Simulation summary

| Crystal | Case | Functional | TS bond length of the new Zr-O bond [Å] | TS bond length of the new Cl-Si bond [Å] | TS bond length of the scissile Zr-Cl bond [Å] | TS bond length of the scissile O-Si bond [Å] |
|---|---|---|---|---|---|---|
| bare alpha-quartz SiO2 (0001) with bridging-oxygen (siloxane) termination | reaction ZrCl4 → ZrCl3* + Cl* (dissociative adsorption), computational cell spanning 1.44 nm^2 | r2SCAN+rVV10 | 2.03 | 2.09 | 3.46 | 2.85 |